Compound  Space group  Theory  Remark  Calculated energy band gap [eV]
BaRhF₆  R3̄  hybrid DFT (HSE06)  -  2.18
Ba₆AuZn₂  C2/m  DFT (r2SCAN)  -  0.00
Mn2GaCrO6  P1  hybrid DFT (HSE06)  -  2.57
Mg₃PN  Pnma  DFT (r2SCAN)  -  2.05
Li4CrSbPo2O12  P1  DFT (r2SCAN)  -  0.35
Hf₄GaAsN₂  P6̄m2  DFT (r2SCAN)  -  0.00
KAm(NH₂)₄  C2/c  hybrid DFT (HSE06)  -  2.74
Li4Tm3ScSe8  R-3m  DFT (r2SCAN)  4f levels left out  1.86
Ba₂In(OH)₇  C2/c  hybrid DFT (HSE06)  -  5.43
Ba₂BiInTe₅  Cmc2₁  hybrid DFT (HSE06)  -  1.38
LaYIn  I4mm  DFT (r2SCAN)  -  0.00
Bi₃O₃S  R3̄  hybrid DFT (HSE06)  -  0.00